crystal; symmetry; case; functional; result
β-Zn2P2O7; C2/m; neutral O vacancy, site 2c at 0 0 0.5, O-rich; r²SCAN; formation energy 3.9 eV
AlBa2O5Y; P2_1/c, monoclinic; (10-1) facet, terminated by half a plane of Ba, with Ba, O, O, YO2, Al2O2, YO2, O, O, Ba and 2 Ba beneath, from the bulk band edges; HSE06; ionization potential 4.0 eV
ordered Cd0.25Zn0.75Se; P-43m, cubic; (210) facet, terminated by Cd (out of CdZn), with Se, half a plane of Zn and Se beneath, from the bulk band edges; r²SCAN; electron affinity 3.9 eV
S3Sc2; Fddd, orthorhombic; substitutional manganese on the scandium site (Mn_Sc), on the 16g position, fractional coordinates 0.12, 0.12, 0.04; r²SCAN with HSE06 band edges; "transition level above valence band (+1/0) 0.70 eV; transition level below conduction band (+1/0) 1.29 eV; transition level above valence band (0/-1) 1.19 eV; transition level below conduction band (0/-1) 0.81 eV"